Simulation summary

Task: estimate the HSE06 (relaxed in HSE06) result for the Cl dopant at the O site of amorphous In-Zn-O with cation ratio In:Zn = 1:2 (at the oxygen site bound to zinc at 1.95 and 2.03 Å and to indium at 2.12 and 2.51 Å prior to defect formation) (remark: a learned potential made the glass; not checked against measurements; one site in one model).
Answer: Fermi level, counted upwards from the conduction band minimum, at which the ion takes two electrons and parts into a neutral O vacancy and a distant ion (charge +1) 0.80 eV

Q: What does DFT (r2SCAN) give for an In atom (bonded to 5 O; 3.85 Å from the defect) at an O vacancy (charge 0; the missing O was bonded to 1 In and 2 Zn; nearest metals Zn at 1.6 Å, Zn at 1.6 Å, In at 2.1 Å, Zn at 2.8 Å and In at 3.0 Å) in amorphous indium gallium zinc oxide with an atomic ratio of In:Ga:Zn = 1:1:2 (remark: not checked against measurements; a learned potential made the glass; with the core hole its sign may differ)?
A: The initial-state In 1s core-level shift (CLS) from the mean In binding energy in the defect-free film is -0.03 eV and the initial-state indium 1s core-electron binding energy minus that of the same atom without the defect is 0.02 eV.

Q: What does DFT (r2SCAN) give for a Zn atom (bonded to 3 O and 1 H; to 4 O without the defect; 1.82 Å from the defect) at an O vacancy holding two H (charge 0; as two H on metals; the missing O was bonded to 1 Ga and 2 Zn; nearest metals Ga at 1.8 Å, Zn at 2.0 Å, Zn at 2.1 Å, Zn at 2.8 Å and Zn at 3.7 Å) in amorphous Ga-Zn-O with Ga:Zn = 1:1 (remark: such values missed their lab check; a learned potential made the glass)?
A: The ⁶⁷Zn NQCC (C_Q) is -22.8 MHz and the EFG asymmetry parameter η is 0.47.

Task: estimate the r2SCAN-D4/SMD//B3LYP-D4 result for the aqueous cleavage of the Ge-Si bond of Ge(OH)2-Si on an edge of a ten-atom cage cut from silicon and capped with H, as on a (100) face, with Si elsewhere (a cluster model of SiGe) by HF2⁻ (plus 3 explicit H2O, etchant conc. 1 M, proceeding associatively) (remark: this method missed its lab check).
Answer: relative Gibbs energy of the pre-reactive complex (25 °C, separated reactants as zero) 9.5 kJ mol⁻¹, ΔG‡(TS1) vs. separated reactants (Ge–F formation, 25 °C) 42.4 kJ mol⁻¹, ΔG of the first intermediate (adduct) vs. separated reactants at 25 °C 29.0 kJ mol⁻¹, Gibbs free energy of TS2 (Ge–Si bond cleavage) relative to the separated reactants at 25 °C 98.9 kJ mol⁻¹, G_rel of intermediate 2 after bond scission and attachment of a new group to the center (25 °C, reference: separated reactants) 92.0 kJ mol⁻¹ and G(TS3, 3 H transfers) − ΣG(isolated reactants) at 25 °C 95.0 kJ mol⁻¹